Calculated properties

Q: What does PBEsol give for cubic barium zirconium titanium oxide (Ba$_{2}$ZrTiO$_{6}$) (space group Fm$\bar{3}$m, #225)?
A: The ΔH$_{f}$ is -3.43 eV/atom.

Task: estimate the PBE result for a two-dimensional crystal of HfS6TiZr.
Answer: directionally averaged hole effective mass (harmonic mean) 0.225 mₑ